compound, space group, case, functional, remark, result
Co6TaW, "P-6m2, no. 187", under biaxial strain of -3.6% in the (11-20) plane, DFT-PBEsol, doubtful, (11-20) out-of-plane strain 3.673 %
LaYNb2O8, C2, +2.25% shear strain between [100] and [010], DFT-PBE, doubtful, directionally averaged hole effective mass (harmonic mean) 1.771 m0
Mo4SSeTe6, "P3m1, no. 156", under biaxial strain of -1.6% in the (0001) plane, DFT (LDA), -, volume per atom 22 Å³/atom
NbO4Y, "P2/c, no. 13", -, DFT (LDA), -, electron band mass 1.90 m0
Cl3CsCu, "C222_1, no. 20", under biaxial strain of -1% in the (001) plane, DFT-PBEsol, -, longest center-to-vertex distance in the Cl coordination polyhedron 2.346 Å; (001) out-of-plane strain 0.428 %
MoN2Zr, "R-3m, no. 166", -, DFT-PBE, -, volume per atom 11 Å³/atom
1T-Se2Sn, "P-3m1, no. 164", under biaxial strain of +1.2% in the (0001) plane, PET-OMAD-S+D3(BJ) (machine-learned potential), doubtful: it relaxed to a cell whose proportions differ from the given one's by over 8%, elastic strain energy 1.796 meV per atom; average in-plane stress (σ_xx + σ_yy)/2 (tensile > 0) 0.965 GPa
CoMgO6Ti2, "R3, no. 146", +3.6% axial strain along [1-100] at fixed cross-section, LDA+U, -, net magnetization 0.3 Bohr magnetons per atom
MoS3SeW, "P3m1, no. 156", under biaxial strain of +3% in the (0001) plane, MACE-MPA-0+D3(BJ) (machine-learned potential), -, volume per atom 19 Å³/atom
Y2ScGaAlN5, Cm, -1.5% uniaxial strain along [100], DFT-PBEsol, -, unit-cell parameter a 10.25 Å; lattice parameter b 3.193 Å; unit-cell edge length c 7.957 Å; density ρ 5.560 g/cm3; mean distance to the closest neighbouring atom 2.105 Å; shortest Ga–X distance (X in the first shell) 1.972 Å
ordered Zr0.25Hf0.75Si, "Pm, no. 6", -, DFT-PBE, -, volume per atom 17 Å³/atom
Cs2F6InRb, "Fm-3m, no. 225", -, PBE0, -, calculated direct band gap 8.723 eV